Q: What does r²SCAN give for SrAlInGe<sub>2</sub>O<sub>8</sub> in P3?
A: The mass per unit volume is 4.100 g/cm^3, the mean NN distance is 1.818 Å, the cell length a is 5.470 Å, the lattice constant c is 7.859 Å, the average distance d<sub>avg</sub> from Al to the 4 nearest atoms is 1.773 Å and the average distance d<sub>avg</sub> from In to the 4 nearest atoms is 2.023 Å.

Q: What does r²SCAN give for Y<sub>6</sub>Ni<sub>6</sub>AlGa<sub>2</sub> in Immm?
A: The mass per unit volume is 6.312 g/cm^3, the mean NN distance is 2.642 Å, the cell length a is 5.349 Å, the cell length b is 8.267 Å, the lattice constant c is 12.52 Å and the average distance d<sub>avg</sub> from Ga to the 4 nearest atoms is 2.536 Å.

Task: estimate the PBEsol result for Sb4As2S3 in C2/m.
Answer: mass per unit volume 5.445 g/cm^3, mean NN distance 2.697 Å, cell length a 13.19 Å, cell length b 3.919 Å, lattice constant c 9.880 Å and conventional unit cell angle β 118.9 °

Task: estimate the r²SCAN result for Fe2Pd2NiPt5 in P1.
Answer: mass per unit volume 15.76 g/cm^3, mean NN distance 2.630 Å, cell length a 4.719 Å, cell length b 5.473 Å, lattice constant c 6.066 Å and average distance d<sub>avg</sub> from Ni to the 12 nearest atoms 2.687 Å

Task: estimate the r²SCAN result for Cu2HgSnSeS3 in Cm.
Answer: mass per unit volume 5.825 g/cm^3, mean NN distance 2.369 Å, cell length a 7.998 Å, cell length b 8.001 Å, lattice constant c 6.811 Å and conventional unit cell angle β 125.6 °

Task: estimate the PBEsol result for BeNaAgSnSe<sub>4</sub> in I-4.
Answer: mass per unit volume 4.820 g/cm^3, mean NN distance 2.401 Å, cell length a 5.487 Å, lattice constant c 13.14 Å, average distance d<sub>avg</sub> from Ag to the 4 nearest atoms 2.643 Å and average distance d<sub>avg</sub> from Na to the 4 nearest atoms 2.752 Å

Q: What does r²SCAN give for Co<sub>2</sub>Cu<sub>2</sub>Ag<sub>3</sub>Al in P4mm?
A: The mass per unit volume is 8.942 g/cm^3, the mean NN distance is 2.567 Å, the cell length a is 2.802 Å, the lattice constant c is 14.08 Å, the average distance d<sub>avg</sub> from Cu to the 12 nearest atoms is 2.700 Å and the average distance d<sub>avg</sub> from Ag to the 12 nearest atoms is 2.755 Å.

Q: What does r²SCAN give for InGaP<sub>2</sub> in P4/mmm?
A: The mass per unit volume is 5.406 g/cm^3, the mean NN distance is 2.665 Å, the average distance d<sub>avg</sub> from In to the 6 nearest atoms is 2.665 Å and the average distance d<sub>avg</sub> from Ga to the 6 nearest atoms is 2.665 Å.

Task: estimate the PBEsol result for BaSrCoVO<sub>6</sub> in F-43m.
Answer: mass per unit volume 6.426 g/cm^3, mean NN distance 2.059 Å, cell length a 7.636 Å, average distance d<sub>avg</sub> from Sr to the 12 nearest atoms 2.700 Å and average distance d<sub>avg</sub> from Ba to the 12 nearest atoms 2.700 Å

Task: estimate the r²SCAN result for TaNb<sub>5</sub>W<sub>4</sub>Mo<sub>2</sub> in I4mm.
Answer: mass per unit volume 12.98 g/cm^3, mean NN distance 2.788 Å, cell length a 4.557 Å, lattice constant c 19.38 Å, average distance d<sub>avg</sub> from Ta to the 8 nearest atoms 2.794 Å and average distance d<sub>avg</sub> from Nb to the 8 nearest atoms 2.793 Å

Q: What does PBEsol give for Be<sub>3</sub>ZnTe<sub>2</sub>S<sub>2</sub> in Cmm2?
A: The mass per unit volume is 4.445 g/cm^3, the mean NN distance is 2.249 Å, the cell length a is 7.574 Å, the cell length b is 7.613 Å, the lattice constant c is 5.336 Å and the average distance d<sub>avg</sub> from Te to the 4 nearest atoms is 2.435 Å.

Task: estimate the PBEsol result for Fe<sub>2</sub>PdMn<sub>2</sub>Co<sub>4</sub> in C2/m (remark: doubtful).
Answer: mass per unit volume 9.533 g/cm^3, mean NN distance 2.403 Å, cell length a 7.845 Å, cell length b 3.529 Å, lattice constant c 7.464 Å and conventional unit cell angle β 108.2 °

Q: What does r²SCAN give for Sc<sub>2</sub>Ge<sub>2</sub>O<sub>7</sub> in P2<sub>1</sub>/c?
A: The mass per unit volume is 4.228 g/cm^3, the mean NN distance is 1.807 Å, the cell length a is 4.931 Å, the cell length b is 10.37 Å, the lattice constant c is 5.362 Å and the conventional unit cell angle β is 96.14 °.

Q: What does PBEsol give for Mn3Fe6CoNi5 in Cm (remark: doubtful)?
A: The mass per unit volume is 9.148 g/cm^3, the mean NN distance is 2.428 Å, the cell length a is 4.223 Å, the cell length b is 7.313 Å, the lattice constant c is 10.12 Å and the conventional unit cell angle β is 98.03 °.

Q: What does HSE06 give for Zn3TeS2 in Cmc21?
A: The mass per unit volume is 4.743 g/cm^3, the mean NN distance is 2.408 Å, the cell length a is 12.00 Å, the cell length b is 6.910 Å, the lattice constant c is 6.549 Å and the average distance d<sub>avg</sub> from Te to the 4 nearest atoms is 2.639 Å.

Task: estimate the r²SCAN+rVV10 result for IrIBr<sub>2</sub> in C2.
Answer: mass per unit volume 6.908 g/cm^3, mean NN distance 2.536 Å, cell length a 6.550 Å, cell length b 11.20 Å, lattice constant c 6.559 Å and conventional unit cell angle β 106.9 °

Task: estimate the r²SCAN result for Hf<sub>2</sub>Ir<sub>6</sub>B in Fm-3m.
Answer: mass per unit volume 19.36 g/cm^3, mean NN distance 2.247 Å, cell length a 8.050 Å and average distance d<sub>avg</sub> from Hf to the 12 nearest atoms 2.847 Å

Q: What does r²SCAN give for Cu<sub>2</sub>ZnIn<sub>2</sub>SeS<sub>4</sub> in Cm?
A: The mass per unit volume is 4.854 g/cm^3, the mean NN distance is 2.356 Å, the cell length a is 20.45 Å, the cell length b is 3.944 Å, the lattice constant c is 5.545 Å and the conventional unit cell angle β is 105.7 °.

Task: estimate the r²SCAN result for MoPdRh<sub>7</sub> in Imm2.
Answer: mass per unit volume 12.16 g/cm^3, mean NN distance 2.643 Å, cell length a 3.820 Å, cell length b 8.120 Å, lattice constant c 8.123 Å and average distance d<sub>avg</sub> from Pd to the 12 nearest atoms 2.735 Å

Task: estimate the r²SCAN result for Zn<sub>2</sub>CuAg in Imma.
Answer: mass per unit volume 8.868 g/cm^3, mean NN distance 2.699 Å, cell length a 5.472 Å, cell length b 5.520 Å, lattice constant c 7.493 Å and average distance d<sub>avg</sub> from Ag to the 12 nearest atoms 2.715 Å

Task: estimate the r²SCAN result for chalcopyrite CdGeAs2 in I-42d.
Answer: mass per unit volume 5.493 g/cm^3, mean NN distance 2.498 Å, cell length a 5.985 Å, lattice constant c 11.31 Å and average distance d<sub>avg</sub> from As to the 4 nearest atoms 2.548 Å
Experimentally, it has a density of 5.6 g/cm³ (crystalline state) and a = 5.942 Å (chalcopyrite, X-ray diffraction).

Task: estimate the HSE06 result for Cu<sub>2</sub>AgInP<sub>2</sub>O<sub>8</sub> in C2/m.
Answer: mass per unit volume 5.161 g/cm^3, mean NN distance 1.687 Å, cell length a 8.699 Å, cell length b 5.497 Å, lattice constant c 7.263 Å and conventional unit cell angle β 90.66 °

Q: What does r²SCAN give for Ti<sub>2</sub>TaSi<sub>4</sub>Ge<sub>2</sub> in C2?
A: The mass per unit volume is 6.717 g/cm^3, the mean NN distance is 2.587 Å, the cell length a is 4.801 Å, the cell length b is 8.286 Å, the lattice constant c is 6.640 Å and the conventional unit cell angle β is 90.12 °.

Q: What does r²SCAN give for Cd<sub>2</sub>Ge<sub>2</sub>PAs<sub>3</sub> in C2?
A: The mass per unit volume is 5.291 g/cm^3, the mean NN distance is 2.439 Å, the cell length a is 12.60 Å, the cell length b is 5.947 Å, the lattice constant c is 5.907 Å and the conventional unit cell angle β is 117.4 °.